DFT results

MnP-type molybdenum monoarsenide (#62)
functional: r2SCAN
lattice constant a: 6.038 Å
lattice constant b: 3.380 Å
lattice constant c: 6.373 Å
density: 8.724 g/cm³
mean distance to the nearest neighbour: 2.538 Å
shortest distance from As to its first shell of neighbours: 2.538 Å